Compound & Symmetry & Case & Theory & Result \\
\hline
hexagonal SiC & P6$_{3}$mc, No. 186 & interstitial aluminum at the basal 30° Shockley partial with an silicon core, 4H polytype, Burgers vector 1/3⟨1-100⟩, line along ⟨11-20⟩, glide plane (0001), core structure: glide set, with its core atoms paired along the line, one defect per 12.3 Å of line & r2SCAN & shortest interatomic distance to Al at the core in charge state +3 1.99 Å; Löwdin Q(Al), core site, charge state +3 0.96 e; distance of the lowest-energy site from the dislocation core centre, charge state +3 0.8 Å; excess Voronoi cell volume in the defect-free core at its preferred segregation site (charge state +3) 5.3 % \\
cubic C & Fd$\bar{3}$m, No. 227 & Al_C at the 90° Shockley partial, Burgers vector 1/6⟨112⟩, line along ⟨110⟩, glide plane (111), core structure: glide set, with the double-period reconstruction, one defect per 10.1 Å of line & r2SCAN & shortest interatomic distance to Al at the core in charge state -1 1.81 Å; Löwdin Q(Al), core site, charge state -1 0.98 e; distance of the lowest-energy site from the dislocation core centre, charge state -1 2.4 Å; excess Voronoi cell volume in the defect-free core at its preferred segregation site (charge state -1) 11.8 % \\
Ta & Im-3m & Al on Ta's site at the 1/2⟨111⟩ edge dislocation, Burgers vector 1/2⟨111⟩, line along ⟨112⟩, glide plane (110), one defect per 8.0 Å of line & PBEsol & shortest bond length of Al at the dislocation core 2.59 Å; Löwdin atomic charge of Al at the dislocation core -0.55 e; core-centre distance of the minimum-energy site 0.8 Å; excess Voronoi volume of the lowest-energy site, evaluated in the undecorated dislocation core -2.7 % \\